Simulation summary

With HSE06 on r²SCAN geometries, we obtain for an In atom (bonded to 6 O; 3.60 Å from the defect) at an O vacancy (charge 0; the missing O was bonded to 2 In and 1 Zn; nearest metals In at 1.5 Å, In at 1.9 Å, Zn at 2.1 Å, Zn at 3.6 Å and In at 3.6 Å) in amorphous In-Zn oxide (In:Zn = 2:1) (remark: such values missed their lab check, which had only other elements; a learned potential made the glass; includes a lasting rearrangement of the glass) an indium-115 quadrupolar coupling C_Q of 182 MHz.